Computed values

formula	symmetry	system	functional	volume that one added Cu atom takes up [Å³]	change of the cell's net moment with one Cu atom added [μB]
Cd14SnSe16	Cm	interstitial Cu	r2SCAN+rVV10	18.9	0.87
CaBi2O6	Pnma, #62	Cu_i center	r²SCAN	24.0	1
Mg3HgS4	P-43m, #215	Cu_i center	r²SCAN	16.0	0.00
Pb2GeO6	Pbcn, #60	Cu_i center	r²SCAN	22.5	0.87
Mg2Ti5N8	C2/m	interstitial Cu	r²SCAN	2.3	0.00